First-principles data

With PET-OMat-S (machine-learned potential), we obtain for TaWZr₂C₄ [P2/m] a formation energy from the elements of -0.65 eV/atom. With DFT (PBEsol), we obtain for Mn₂Fe₂Ni [I4mm] (+1% uniaxial deformation along [001]) (remark: doubtful) a DOS near E_F (about ±0.2 eV) of 1.047 states/eV per atom, a spin polarization near the Fermi level of 25.66 %, a maximum local spin moment of 2.312 μB, a strain energy per atom of 0.748 meV atom⁻¹ and a uniaxial stress (+ tensile, − compressive) of 2.279 GPa. With DFT (PBEsol), we obtain for YAgGe [P6₃mc] a volumetric mass density of 7.322 g/cc, an average distance from each atom to its closest neighbor of 2.736 Å, a cell length a of 4.436 Å, a c-axis lattice parameter of 7.170 Å and an average nearest-neighbor distance at the 3-coordinate Ag site of 2.625 Å. With DFT (PBEsol), we obtain for MgMnAu₃Sn [R3m] (remark: not the ground state) a volume of 18.8 Å^3/atom. Calculations on NbV3Ni2 [Fmm2] with DFT (PBEsol) yield a formation energy from the elements of -0.07 eV/atom. Calculations on In₃Al₃NP₅ [P3m1] (+0.5% uniaxial deformation along [11̄00]) with DFT (r2SCAN) yield a ⟨ε_⊥⟩ of -0.141 %. With hybrid DFT (HSE06), we obtain for BaW₂O₆ [C2/m] a computed electronic band gap of 2.50 eV. Calculations on D03 Fe₃Al ((001) biaxial strain, ε = +2%) with HSE12s (remark: doubtful: the cells may be in different spin or electronic states, so their differences needn't come from the stated change) yield a lowest zone-centre optic mode frequency (negative when imaginary) of 200.1 cm-1. Calculations on PdSiTe [F-43m] (on the lattice of PdGeTe) with PBEsol+DMFT yield a computed electronic band gap of 0.00 eV. With DFT (PBEsol), we obtain for BaCaPF [P4/nmm] (remark: without LO-TO splitting) a top zone-centre optical mode of 304 cm-1. Calculations on SrPbSe₂ [P4/mmm] with WC yield a volume of 29.4 Å^3/atom. Calculations on Sn4SSe7 [P3m1] with rVV10 yield a stiffness matrix element C33 of 32.66 GPa, a stiffness matrix element C44 of 9.10 GPa and a ν (Hill average) of 0.290. Calculations on SnClI [Pnma] with SCAN0 yield a computed minimum vertical band gap of 4.008 eV. Calculations on PdNb₂S₆ [C2/m] with rVV10 yield a DOS near E_F (about ±0.2 eV) of 0.173 states/eV per atom. Calculations on Ca₂HfZrGe₂O₁₀ [P1̄] with DFT-LDA (remark: doubtful: it includes the strain energy of another functional's geometry) yield a formation energy from the elements of -3.07 eV/atom. Calculations on Sr₂SnS₄ [Ama2] with MACE-MPA-0 (machine-learned potential) yield a formation energy from the elements of -1.41 eV/atom.